- ordered Si3Sn0.5Ge1.5C in Fmm2: HSE06 hybrid DFT longitudinal speed of sound in a polycrystal 6.766 km/s, transverse speed of sound in a polycrystal 3.929 km/s, elastic Debye temperature 490.4 K
- Lu4O in Pm-3m: MACE-MPA-0 (machine-learned potential) longitudinal speed of sound in a polycrystal 3.058 km/s, transverse speed of sound in a polycrystal 1.628 km/s, elastic Debye temperature 191.0 K
- LuGaB2O6 in R-3: DFT-LDA longitudinal speed of sound in a polycrystal 7.155 km/s, transverse speed of sound in a polycrystal 3.776 km/s, elastic Debye temperature 590.3 K
- InAuSb2 in Cmmm: GGA-PBEsol longitudinal speed of sound in a polycrystal 2.860 km/s, transverse speed of sound in a polycrystal 1.298 km/s, elastic Debye temperature 147.8 K
- La2Ti4CoIr3 in Amm2: GGA-PBEsol longitudinal speed of sound in a polycrystal 4.327 km/s, transverse speed of sound in a polycrystal 1.844 km/s, elastic Debye temperature 232.8 K
- NiAlAs in F-43m: PET-OMat-S (machine-learned potential) longitudinal speed of sound in a polycrystal 5.200 km/s, transverse speed of sound in a polycrystal 2.314 km/s, elastic Debye temperature 313.6 K
- Nb3Rh in Pm-3n: PET-OMAD-S (machine-learned potential) longitudinal speed of sound in a polycrystal 5.431 km/s, transverse speed of sound in a polycrystal 2.772 km/s, elastic Debye temperature 361.9 K
- YZrZnCd in I4/mmm: HSE06 hybrid DFT longitudinal speed of sound in a polycrystal 4.353 km/s, transverse speed of sound in a polycrystal 2.305 km/s, elastic Debye temperature 272.6 K
- YCu2Pb in Fm-3m: PET-OMAD-S (machine-learned potential) longitudinal speed of sound in a polycrystal 3.507 km/s, transverse speed of sound in a polycrystal 1.698 km/s, elastic Debye temperature 215.0 K
- Zr2Sn in P63/mmc: GGA-PBEsol longitudinal speed of sound in a polycrystal 4.998 km/s, transverse speed of sound in a polycrystal 2.739 km/s, elastic Debye temperature 327.5 K
- GaP (gallium phosphide) in P-6m2: GGA-PBEsol longitudinal speed of sound in a polycrystal 5.067 km/s, transverse speed of sound in a polycrystal 2.490 km/s, elastic Debye temperature 323.5 K [measured: GaP (F-43m): longitudinal speed of sound 6.3 km/s, transverse speed of sound 3.75 km/s; GaP (zincblende, F-43m): Debye temperature 445 K]
- LaYInZn in F-43m: PET-OMat-S (machine-learned potential) longitudinal speed of sound in a polycrystal 3.651 km/s, transverse speed of sound in a polycrystal 1.965 km/s, elastic Debye temperature 217.2 K
- Zr6Zn4InSn in I4/mmm: GGA-PBEsol longitudinal speed of sound in a polycrystal 4.794 km/s, transverse speed of sound in a polycrystal 2.540 km/s, elastic Debye temperature 317.1 K
- ZnPtSb in F-43m: PET-MAD-S 1.6 (machine-learned potential) longitudinal speed of sound in a polycrystal 3.470 km/s, transverse speed of sound in a polycrystal 1.419 km/s, elastic Debye temperature 177.1 K
- RuGe in Pm-3m: PET-OMAD-S (machine-learned potential) longitudinal speed of sound in a polycrystal 5.551 km/s, transverse speed of sound in a polycrystal 2.811 km/s, elastic Debye temperature 394.4 K
- In3GaAl2As6 in Pmm2: GGA-PBEsol longitudinal speed of sound in a polycrystal 4.612 km/s, transverse speed of sound in a polycrystal 2.548 km/s, elastic Debye temperature 287.6 K
- YRhS in F-43m: GGA-PBEsol longitudinal speed of sound in a polycrystal 4.841 km/s, transverse speed of sound in a polycrystal 2.040 km/s, elastic Debye temperature 258.1 K
- Ca2Al3GaTe8 in Pm: GGA-PBEsol longitudinal speed of sound in a polycrystal 3.270 km/s, transverse speed of sound in a polycrystal 1.858 km/s, elastic Debye temperature 197.1 K
- Ti3InB in Pm-3m: PET-MAD-S 1.6 (machine-learned potential) longitudinal speed of sound in a polycrystal 6.965 km/s, transverse speed of sound in a polycrystal 4.188 km/s, elastic Debye temperature 546.7 K
- MgScCuAg3 in R3m: HSE06 hybrid DFT longitudinal speed of sound in a polycrystal 4.441 km/s, transverse speed of sound in a polycrystal 2.364 km/s, elastic Debye temperature 298.1 K
- Rb2NaAlH6 in Fm-3m: SevenNet-0 (machine-learned potential) longitudinal speed of sound in a polycrystal 3.989 km/s, transverse speed of sound in a polycrystal 2.270 km/s, elastic Debye temperature 305.9 K
- WNi3 in Pm-3n: EAM (force field) longitudinal speed of sound in a polycrystal 4.321 km/s, transverse speed of sound in a polycrystal 1.532 km/s, elastic Debye temperature 223.8 K
- Ti2TaVC2 in Cm: GGA-PBEsol longitudinal speed of sound in a polycrystal 5.663 km/s, transverse speed of sound in a polycrystal 2.437 km/s, elastic Debye temperature 352.9 K
- TiRh7 in Fm-3m: SevenNet-l3i5 (machine-learned potential) longitudinal speed of sound in a polycrystal 5.742 km/s, transverse speed of sound in a polycrystal 2.805 km/s, elastic Debye temperature 386.6 K
- MgTiPtCu in F-43m: PET-OMat-S (machine-learned potential) longitudinal speed of sound in a polycrystal 4.524 km/s, transverse speed of sound in a polycrystal 2.182 km/s, elastic Debye temperature 293.9 K
- Ta5Cu in Cmmm: GGA-PBEsol longitudinal speed of sound in a polycrystal 4.187 km/s, transverse speed of sound in a polycrystal 1.937 km/s, elastic Debye temperature 254.1 K
- TiMnNiAl in F-43m: PET-OMat-S (machine-learned potential) longitudinal speed of sound in a polycrystal 6.949 km/s, transverse speed of sound in a polycrystal 3.808 km/s, elastic Debye temperature 543.3 K
- Li2CdSnTe3Se in Cm: GGA-PBEsol longitudinal speed of sound in a polycrystal 2.974 km/s, transverse speed of sound in a polycrystal 1.471 km/s, elastic Debye temperature 158.0 K
- BeCd3Te3Se in R3m: GGA-PBEsol longitudinal speed of sound in a polycrystal 3.543 km/s, transverse speed of sound in a polycrystal 1.784 km/s, elastic Debye temperature 193.5 K
- Cs6AgAu3I2 in I4mm: GGA-PBEsol longitudinal speed of sound in a polycrystal 1.950 km/s, transverse speed of sound in a polycrystal 1.121 km/s, elastic Debye temperature 108.3 K
- ZrTaB4 in Immm: GGA-PBEsol longitudinal speed of sound in a polycrystal 8.060 km/s, transverse speed of sound in a polycrystal 5.055 km/s, elastic Debye temperature 782.7 K
- Ba6AlGaO10 in I-42m: GGA-PBEsol longitudinal speed of sound in a polycrystal 4.554 km/s, transverse speed of sound in a polycrystal 2.441 km/s, elastic Debye temperature 318.6 K